Computed values

Co$_2$BaN$_2$, slab cut parallel to the (101) plane, ~8 Å thick, indexed on the ordered crystal's axes, outermost Co replaced by Zn; BEEF-vdW; magnetization M: 0.04 μ_B/atom